First-principles data

When V_Si⁰ (next to 2 Pt, 1 Si and 6 Ti) in Pt₄Si₄Ti₃ in C2/m (33-atom cell) is calculated with PBEsol, the density of electronic states g(E) within roughly 0.4 eV on either side of the Fermi level is 0.557 states/eV per atom. When a sheet of SnGeTe2 in Pmc21 (1 layer) is calculated with LDA (remark: doubtful: it includes the strain energy of another functional's geometry), the formation energy per atom is 0.0 eV per atom.